Computed values

crystal & symmetry & system & functional & result \\
\hline
BN & F-43m & Ti on B's site, charge -1, spin 1, about Td symmetry, nucleus: B with 4 N at 1.49 to 1.59 Å, 2.61 Å from the atom with the most spin, mean of 12 alike & r2SCAN on HSE06 geometries & quadrupole coupling eQVzz/h of ¹¹B -0.61 MHz; net spin on the atom (in its Voronoi cell) 0.013 electrons \\
2H-AlN & - & B-N pair (B_Al–Nᵢ), charge 0, spin 1/2, about Cs symmetry, nucleus: B with 4 N at 1.51 to 1.64 Å, part of the defect, 1.51 Å from the atom with the most spin & HSE06 & quadrupole coupling eQVzz/h of ¹¹B -0.46 MHz; field-gradient asymmetry η 0.27; net spin on the atom (in its Voronoi cell) -0.002 electrons; net s spin on the atom (in its PAW sphere) -0.004 electrons; net p spin on the atom (in its PAW sphere) -0.013 electrons \\